DFT results

1. Rb2Sr2(CO3)3 [#199]: r2SCAN (remark: signs depend on the cell's orientation) purely electronic Pockels coefficient r41 0.13 pm/V